Computed values

The (100) facet of YScAg<sub>4</sub> [Cmmm, no. 65] (5.1 Å thick) was studied in DFT (PBEsol), where its WF equals 3.6 eV.
A (010) film of Ce<sub>2</sub>Ru<sub>2</sub>Al (around 10 Å in thickness) was studied in HSE06 hybrid DFT, where its WF equals 2.5 eV.
Within HSE06 hybrid DFT, the (001) facet of La<sub>3</sub>In<sub>2</sub>Ga<sub>2</sub> [C2/m, no. 12] (7.8 Å thick) is found to have a WF of 3.2 eV.
Within DFT-LDA, the (10-11) facet of Mn<sub>2</sub>Te<sub>3</sub> [P6<sub>3</sub>/mcm, no. 193] (4.0 Å thick) is found to have a WF of 4.9 eV.
Within rMS-RPBEl, the (100) facet of WPd<sub>2</sub> [Immm, no. 71] (6.9 Å thick) is found to have a WF of 4.5 eV.
Within r2SCAN+SOC, the (110) facet of Hf<sub>2</sub>TiRh<sub>3</sub> [P4/mmm, no. 123] (8.7 Å thick) is found to have a WF of 4.1 eV.
The (10-11) facet of Pd<sub>4</sub>Ag [R-3m, no. 166] (9.5 Å thick) was studied in r2SCAN+SOC, where its WF equals 4.8 eV.
A sheet of Zr<sub>2</sub>NbSe<sub>6</sub> [C2/m, no. 12] (layer count 1) was studied in rVV10, where its WF equals 5.3 eV.
Within DFT (PBEsol), the (110) surface of Hf4MoPd3 [P4/mmm] (11.5 Å film) is found to have a WF of 4.1 eV.
Within r2SCAN meta-GGA, the (311) surface of L12 FePd3 [Pm-3m] (5.8 Å film) is found to have a WF of 4.5 eV.
Within DFT (PBEsol), the (100) facet of WGeAs [C2/m, no. 12] (12.0 Å thick) (remark: doubtful) is found to have a WF of 4.9 eV.
The (110) facet of orthorhombic Mo<sub>2</sub>C (3.7 Å thick) was studied in r2SCAN meta-GGA, where its WF equals 3.5 eV. In the lab, Mo2C (phase not stated) shows a work function of 4.74 eV.
The (100) facet of NiAl<sub>2</sub> [Immm, no. 71] (7.8 Å thick) was studied in HSE06 hybrid DFT (remark: doubtful: the k-mesh, or the interpolation on it, may be too coarse), where its WF equals 4.6 eV.
The (11-20) facet of Pt<sub>2</sub>NiAgAl<sub>6</sub> [P3m1, no. 156] (4.2 Å thick) was studied in SOGGA, where its WF equals 4.6 eV.
Within DFT (PBEsol), the (100) facet of NiCu [Pnma, no. 62] (3.5 Å thick) is found to have a WF of 5.0 eV.
The (100) surface of Ru2AlP [Cmcm] (6.1 Å film) was studied in DFT (PBEsol), where its WF equals 4.5 eV.
The (100) facet of ordered Zr<sub>0.5</sub>Ti<sub>0.5</sub>Si<sub>2</sub> [Pmma, no. 51] (3.6 Å thick) was studied in HSE06 hybrid DFT, where its WF equals 4.2 eV.
The (100) facet of Au<sub>4</sub>In<sub>2</sub>SnSb [I4/mmm, no. 139] (5.6 Å thick) was studied in DFT (PBEsol), where its WF equals 4.5 eV.
The (11-20) facet of LaIrAl<sub>2</sub> [R3m, no. 160] (6.5 Å thick) was studied in r2SCAN meta-GGA, where its WF equals 3.7 eV.
Within SOGGA, the (010) facet of TaSiC<sub>2</sub> [Cm, no. 8] (4.9 Å thick) is found to have a WF of 4.5 eV.
Within HSE06 hybrid DFT, a (100) film of ScHfSn (~8 Å thick ({110} of the parent tetragonal lattice)) is found to have a WF of 3.8 eV.
A (100) film of MgSnP (approximately 9 Å thick, indexed in the ordered unit cell, with Cd on the outermost Mg sites) was studied in HSE06 hybrid DFT (remark: doubtful: this k-mesh is coarse for a metal), where its WF equals 3.8 eV.
Within HSE06 hybrid DFT, the (100) facet of CrP<sub>2</sub> [C2/m, no. 12] (7.1 Å thick) is found to have a WF of 4.6 eV.
Within HSE06 hybrid DFT, a (10-10) film of YPt<sub>2</sub>Ga (approximately 11 Å thick, indexed in the ordered unit cell, with Ni on the outermost Pt sites) is found to have a WF of 3.4 eV.
The (100) surface of ThCuAsO [P4/nmm] (3.9 Å film) was studied in SG4, where its WF equals 3.7 eV.
Within MS0, the (11-20) surface of CaCu2Si [R-3m] (8.1 Å film) is found to have a WF of 3.8 eV.
Within vdW-DF3-opt2, a sheet of Nb<sub>3</sub>Te<sub>2</sub> [I4/mmm, no. 139] (layer count 1) is found to have a WF of 4.0 eV.
Within HSE06 hybrid DFT, the (10-10) facet of Ca<sub>6</sub>NiAs<sub>2</sub> [P-62m, no. 189] (20.4 Å thick) is found to have a WF of 2.5 eV.
The (110) surface of Nb2W2Mo [Fmm2] (9.1 Å film) was studied in vdW-DF3-opt2, where its WF equals 4.3 eV.
The (100) surface of LaIr2GeSi [I4mm] (16.5 Å film) was studied in r2SCAN+SOC, where its WF equals 4.2 eV.
Within DFT (PBEsol), the (100) facet of Ag<sub>8</sub>Cu [C2/m, no. 12] (8.7 Å thick) is found to have a WF of 4.5 eV.
Within HSE06 hybrid DFT, the (001) facet of Cr<sub>3</sub>C [Pnma, no. 62] (8.9 Å thick) is found to have a WF of 4.6 eV.